Calculated properties

[r2SCAN] W₂RhPt in Pmm2: average interband contribution to Im(ε) in the 800–2500 nm range = 35
[r2SCAN] Y₃Ag₃Ga₈ in Immm: average interband contribution to Im(ε) in the 800–2500 nm range = 39
[r2SCAN] Li₂ZnGa in F4̄3m: average interband contribution to Im(ε) in the 800–2500 nm range = 12
[r2SCAN] Ca₂Pd₃Sn₂ in R3m: average interband contribution to Im(ε) in the 800–2500 nm range = 28
[r2SCAN] MgPd₃Sn in C2/c: average interband contribution to Im(ε) in the 800–2500 nm range = 23
[r2SCAN] Ag₁₂Ga₃Sn in P4/mmm: average interband contribution to Im(ε) in the 800–2500 nm range = 32
[r2SCAN+rVV10] La₄RuBi₂ in I4/mmm: average interband contribution to Im(ε) in the 800–2500 nm range = 19
[r2SCAN] YCo₂Al in Pmma: average interband contribution to Im(ε) in the 800–2500 nm range = 41
[r2SCAN] Pt4Cu3 in R3: average interband contribution to Im(ε) in the 800–2500 nm range = 78
[r2SCAN] Hf₆TiSb₂ in P6̄2m: average interband contribution to Im(ε) in the 800–2500 nm range = 43
[r2SCAN] Pd₆Zn in R3̄m: average interband contribution to Im(ε) in the 800–2500 nm range = 45
[r2SCAN] Ba₂Mg₄InSn₃ in P4̄m2: average interband contribution to Im(ε) in the 800–2500 nm range = 12
[r2SCAN] NbMoGe in Pnma: average interband contribution to Im(ε) in the 800–2500 nm range = 45
[r2SCAN] SrMgAuGa₂ in Imm2: average interband contribution to Im(ε) in the 800–2500 nm range = 20
[r2SCAN] Zr₃Cu₂AuAl₃ in P6̄2m: average interband contribution to Im(ε) in the 800–2500 nm range = 37
[r2SCAN] Y₂Zn₁₅Al₂ in R3̄m: average interband contribution to Im(ε) in the 800–2500 nm range = 42
[r2SCAN+rVV10] TiTeS in P2₁/m: average interband contribution to Im(ε) in the 800–2500 nm range = 21
[r2SCAN] Zr₄GaSnN₂ in P6̄m2: average interband contribution to Im(ε) in the 800–2500 nm range = 30
[r2SCAN] Pd₃Ag₂Zn in Cmmm: average interband contribution to Im(ε) in the 800–2500 nm range = 22
[r2SCAN] Y₂MgSi₂ in P4/mbm: average interband contribution to Im(ε) in the 800–2500 nm range = 17
[r2SCAN] Y₂Ru₂Ge₂C in C2/m: average interband contribution to Im(ε) in the 800–2500 nm range = 27
[r2SCAN] ZrTi₄In₃ in P4/mmm: average interband contribution to Im(ε) in the 800–2500 nm range = 45
[r2SCAN] CoNi₂Cu₂ in P3̄m1: average interband contribution to Im(ε) in the 800–2500 nm range = 33
[r2SCAN] Sc3Bi in I4/mmm: average interband contribution to Im(ε) in the 800–2500 nm range = 28
[r2SCAN] ordered CaMg₀.₇₅Zn₀.₂₅ in P4/mmm: average interband contribution to Im(ε) in the 800–2500 nm range = 9.4
[r2SCAN] Pd₃Ga in P4/mbm: average interband contribution to Im(ε) in the 800–2500 nm range = 37
[r2SCAN] Sr2Nb2O5N in P4/mmm: average interband contribution to Im(ε) in the 800–2500 nm range = 0.17
[r2SCAN] Sc₃Mg₃Pd₂ in P6̄2m: average interband contribution to Im(ε) in the 800–2500 nm range = 51
[r2SCAN] CeNi2Al5 in Immm: average interband contribution to Im(ε) in the 800–2500 nm range = 32
[r2SCAN] HfNiP in P6₃/mmc: average interband contribution to Im(ε) in the 800–2500 nm range = 15
[r2SCAN] Ca₆PdIn₅ in Immm: average interband contribution to Im(ε) in the 800–2500 nm range = 19
[r2SCAN] Ti₆GaGe in P6̄m2: average interband contribution to Im(ε) in the 800–2500 nm range = 47